DFT results

(110)-oriented Co1 Fe1 Mn1 Pd1 surface (space group #99), slab thickness = 7.7 Å
functional: BLYP
calculated band gap: 0.0 eV

(110)-oriented Ge3 Mo1 Pt2 surface (space group #26), slab thickness = 10.1 Å
functional: DFT-r2SCAN
calculated band gap: 0.0 eV

Al1 Ga1 Se3 (space group #9)
functional: DFT-HSE06
calculated band gap: 2.9 eV

(11-20)-oriented Na1 S2 Zr1 surface (space group #166), slab thickness = 7.2 Å
functional: DFT-r2SCAN
calculated band gap: 0.0 eV